* amorphous form of InGaZnO4, O atom (bonded to 1 Ga and 2 Zn; 2.68 Å from the defect) at an O vacancy holding one H (charge -1; as H on metal; the missing O was bonded to 1 Ga and 2 Zn; nearest metals Zn at 1.9 Å, Ga at 2.0 Å, Zn at 2.1 Å, Ga at 2.6 Å and Zn at 2.9 Å): DFT-r2SCAN (remark: such values missed their lab check; a learned potential made the glass; metals trap two of the electrons, and in HSE06 such forms are almost never as stable as charge +1; includes a lasting rearrangement of the glass) quadrupole coupling C_Q of ¹⁷O 4.99 MHz, field-gradient asymmetry η 0.17